DFT results

TiAuAl (space group F-43m), on the lattice of ZrAuAl / hybrid DFT (HSE06) / computed direct gap Eg,dir: 1.124 eV
lithium aluminum telluride LiAlTe₂ (space group P3m1) / hybrid DFT (HSE06) / average volume per atom: 26.2 Å³/atom
hafnium copper sulfide HfCu₃S₄ (space group P4̄3m), with the lattice vectors of HfAg₃S₄ / PBEsol+SOC / DOS within ~0.2 eV of EF: 1.059 states/eV per atom
lithium yttrium telluride LiYTe₂ (space group I4₁/amd) / WC / bulk modulus K: 42 GPa
LiZnP (space group F-43m) / DFT (PBEsol) / Poisson's ratio from the Hill-averaged bulk and shear moduli: 0.190 / polycrystalline longitudinal elastic wave velocity vl: 6.184 km/s / transverse acoustic velocity vT in polycrystalline form: 3.827 km/s / Debye temperature from elastic wave velocities: 507.0 K
In₄As₂NP (space group Cm) / DFT (r2SCAN) / average volume per atom: 24.1 Å³/atom
Sc₆SiGeC₂ (space group Fm3̄m) / hybrid DFT (HSE06) / computed VBM–CBM gap: 0.00 eV
lanthanum molybdenum nitride LaMoN₃ (space group Pmc2₁) / PET-OMat-S+D3(BJ) (machine-learned potential) (remark: doubtful: it relaxed to a cell whose proportions differ from the given one's by over 8%) / average volume per atom: 12.9 Å³/atom